When the fragmentation of an isolated SnH2(PH3) molecule into SnH2⁻ and PH3 upon electron attachment is calculated with PBE0-D3(BJ)//ωB97X-D3(BJ) (remark: not checked against measurements), the thermochemical threshold at 0 K is -0.51 eV.
We ran r2SCAN-D4//ωB97X-D3(BJ) on the gas-phase dissociative ionization e⁻ + Pt(CO)2(NCMe) → Pt(CO)2⁺ + MeCN + 2 e⁻ (NCMe: acetonitrile) (remark: not checked against measurements) and found that its thermochemical threshold at 0 K is 9.84 eV.